Simulation summary

Within PBEsol, CaF2-type CoSi$_{2}$ is found to have a net spin moment of 0.0 μB per atom.
the (110) Ni$_{2}$LiSi surface (Fm$\bar{3}$m, cubic) (without spin polarization) was studied in r2SCAN, where its surface energy σ equals 1.4 J/m^2.
Within r2SCAN+rVV10, for the best-conducting or the mean polarisation, In$_{3}$Te$_{2}$Se$_{2}$ (C2/m, monoclinic) (wavelength: 633, thickness: 10) (remark: above a zero of ε1 at 0.98 eV that is too damped to count) is found to have a lowest plasmon excitation energy (polarization-averaged or polarized along the best-conducting direction) of 14.99 eV.
Within r2SCAN, Cu$_{2}$MgLa (P6$_{3}$/mmc, hexagonal) is found to have a r2SCAN electron-phonon resistivity at 300 K in the lowest-resistivity direction, including any SOC correction of 28.78 μΩ·cm.